[DFT (r2SCAN)] Al at the Σ5 (210)[001] symmetric tilt grain boundary in fcc Ir, substituting for Ir, 3.03 solute atoms per nm²: nearest-neighbor Al-Ir distance (shortest) = 2.38 Å, Bader charge on the aluminum solute = 2.26 e, change in grain boundary normal expansion with respect to the clean boundary = -0.08 Å